Calculated properties

r2SCAN run on (110)-oriented ZrSnO₄ surface [Cmmm] finished: surface energy σ = 1.37 J/m2